Computed values

crystal; space group; case; method; remark; result; measured
Hf2MoC3; P-3m1, trigonal; fluorine interstitial defect (F_i); DFT (r2SCAN); -; "volume that one added F atom takes up 15.8 Å³; change of the cell's net moment with one F atom added 0.00 μB"; -
In3AsSe2(011); Immm, orthorhombic; -; RPBE; -; adsorption energy of whole H2O in RPBE -0.14 eV; -
BaTi3Nb4O17; Cmcm, orthorhombic; -; DFT (r2SCAN); -; volume 12.7 Å³/atom; -
SrLa2Rh4Ge3; P-4m2, tetragonal; -; DFT (r2SCAN); -; "density 8.13 g/cm³; energy above competing phases 131 meV/atom; cohesive energy 5.08 eV/atom; states at Fermi level 0.55 per eV per atom"; -
CaGa2O4; P21/c; -; hybrid DFT (HSE06); -; "calculated least direct gap 4.87 eV; calculated band gap with spin-orbit coupling 4.87 eV; density 4.32 g/cm³; energy above competing phases 3 meV/atom"; -
SrCaMnO4(100); I4mm, tetragonal; -; DFT (r2SCAN); -; surface energy 1.22 J/m2; -
calcite calcium carbonate(10-14); R-3c, rhombohedral; -; r2SCAN+rVV10; -; surface energy 0.64 J/m2; surface energy = 0.23 J/m² (calcite, single crystal, (10-14) face, cleavage)
Ba2SnS4(110); P2_1/c, monoclinic; -; DFT (r2SCAN); -; surface energy 0.29 J/m2; -
BaPdBi; P-6m2, hexagonal; -; DFT (r2SCAN); -; net magnetic moment 0.00 μB/atom; -
Dy3GaO6; Cmc2_1, orthorhombic; -; r2SCAN+rVV10; 4f levels left out; calculated band gap 4.26 eV; -
Cs3In2Bi2; Immm; (001) surface; DFT (r2SCAN); on (001), O next to Cs, H to Bi; energy of H2O's fragments side by side in r2SCAN 0.36 eV; -
sodium magnesium fluoride (NaMgF3); Pnma, orthorhombic; -; r2SCAN+rVV10; -; "density 3.16 g/cm³; energy above competing phases -26 meV/atom; cohesive energy 4.67 eV/atom"; density = 3.03 g/cm³ (neighborite)